compound & space group & system & theory & remark & surface formation energy [J/m²] \\
\hline
RuFeP₄ (110) & P2/m, monoclinic & film 9.7 angstroms in thickness & SevenNet-0 (machine-learned potential) & - & 0.57 \\
Sr₂Pd (001) & Pnma, orthorhombic & film 4.8 angstroms in thickness & DFT-PBEsol & - & 0.31 \\
ordered Ga₀.₇₅Al₀.₂₅As₀.₇₅Sb₀.₂₅ (112̄0) & R3m, rhombohedral & film 8.2 angstroms in thickness & DFT-r2SCAN & - & 0.64 \\
YBiO₄ (001) & P2/c, monoclinic & film 10.9 angstroms in thickness & DFT-HSE06 & - & 0.99 \\
CrCo2 & Cmcm & (010) surface, 12.8 Å film & WC & doubtful: it includes the strain energy of another functional's geometry & 3.75 \\
ordered Ga₀.₄Al₀.₆ (101̄1) & R3̄m, rhombohedral & film 7.5 angstroms in thickness & DFT-r2SCAN & - & 0.72 \\
Ga₂AlBAs₄ (010) & Cm, monoclinic & film 9.6 angstroms in thickness & HISS & doubtful: it includes the strain energy of another functional's geometry & 0.72 \\
Ti₅WZn₂ (100) & I4/mmm, tetragonal & film 6.8 angstroms in thickness & DFT-r2SCAN & - & 2.10 \\
Ir₂PdSi₂ (100) & P4/mbm, tetragonal & film 10.5 angstroms in thickness & HSEsol+SOC & doubtful: it includes the strain energy of another functional's geometry & 2.52 \\
Nb₅Bi (100) & Cmmm, orthorhombic & film 4.6 angstroms in thickness & AM05 & doubtful: it includes the strain energy of another functional's geometry & 1.86 \\
RhAsP (100) & P2₁/c, monoclinic & film 10.9 angstroms in thickness & SCAN+rVV10 & doubtful: it includes the strain energy of another functional's geometry & 1.34 \\
TiPdZnAl & F-43m & (110) surface, 8.7 Å film & MS-PBEl & doubtful: it includes the strain energy of another functional's geometry & 1.43 \\
K₂N₂F (010) & C2/m, monoclinic & film 7.6 angstroms in thickness & PET-MAD-S 1.6 (machine-learned potential) & - & 0.36 \\
Rh₂Pt (001) & I4/mmm, tetragonal & film 11.5 angstroms in thickness & DFT-PBEsol & - & 3.02 \\
RbLi₂YCl₆ (112̄0) & R3̄, rhombohedral & film 9.7 angstroms in thickness & r²SCAN+rVV10 & - & 0.32 \\
Fe₆Co (110) & I4/mmm, tetragonal & film 5.9 angstroms in thickness & EAM (force field) & - & 1.53 \\
KCl₂ (010) & C2/m, monoclinic & film 4.3 angstroms in thickness & DFT (LDA) & doubtful: it includes the strain energy of another functional's geometry & 0.26 \\
Ni₂PtF₈ (001) & C2/m, monoclinic & film 12.5 angstroms in thickness & LDA+U & not the ground state; doubtful: it includes the strain energy of another functional's geometry & 0.46 \\
NbAu₂Ag (110) & P4/mmm, tetragonal & film 6.1 angstroms in thickness & DFT-r2SCAN & - & 1.46 \\
SrNiO₃ (101̄0) & P6₃mc, hexagonal & film 13.9 angstroms in thickness & DFT-PBEsol & - & 0.64 \\
YSc₂S₃ (101̄0) & P3̄m1, trigonal & film 12.9 angstroms in thickness & DFT-PBEsol & - & 1.34 \\
ordered PbSe₀.₄Te₀.₆ (100) & I4/mmm, tetragonal & film 6.7 angstroms in thickness & DFT-r2SCAN & - & 0.49 \\
YLuS₃ (110) & Cmcm, orthorhombic & film 3.6 angstroms in thickness & PET-MAD-S 1.6 (machine-learned potential) & - & 0.92 \\
CuBi3O6 & P2/m & (110) surface, 12.6 Å film & DFT-PBEsol & - & 0.41 \\
NpCu₂Ge₂ (100) & I4/mmm, tetragonal & film 4.0 angstroms in thickness & PBEsol+SOC & - & 1.58 \\
HfZr₅N₅ (100) & C2/m, monoclinic & film 9.6 angstroms in thickness & DFT-r2SCAN & - & 2.88 \\
GdNiO3 & Pnma & (100) surface, 8.2 Å film & MACE-MPA-0 (machine-learned potential) & - & 1.39 \\
Ta₂Al (001) & I4₁/amd, tetragonal & film 19.4 angstroms in thickness & r²SCAN+SOC & - & 2.25 \\
Rh₄PdAl₅ (110) & P4/mmm, tetragonal & film 6.3 angstroms in thickness & SevenNet-0 (machine-learned potential) & - & 1.73 \\
Au₆Ag₂Ge (010) & Cmmm, orthorhombic & film 7.0 angstroms in thickness & PET-OMat-S (machine-learned potential) & - & 0.81 \\
Ca₂LaZn₂Ga₂ (112̄0) & R3̄m, rhombohedral & film 4.4 angstroms in thickness & DFT-PBEsol & - & 0.98 \\
Mg5Rh4Ga2 & P-1 & (001) surface, 14.9 Å film & r²SCAN+D3(BJ)-ATM+SOC & doubtful: it includes the strain energy of another functional's geometry & 1.87 \\